Calculated properties

Formula, Symmetry, System, Functional, Result
tetragonal Y-Au-In compound Y2Au2In, "P4/mbm, tetragonal", "neutral yttrium self-interstitial, 30 atoms per supercell, pure elements as reference", PBEsol, formation energy 1.3 eV
InGa2Al2As5, Cm, -, LDA, calculated band gap 0.0 eV
In-Ga-Bi compound InGaBi2, -, "thin (110)-oriented layer, thickness: approx. 13 Å, indexing: ordered cell, substitution: Sb for outermost Bi", WC, work function 4.2 eV
Ni-Cu-Al compound NiCuAl3, -, "thin (11-20)-oriented layer, around 8 angstroms thick, outermost aluminum swapped out for magnesium", PBEsol, work function 3.5 eV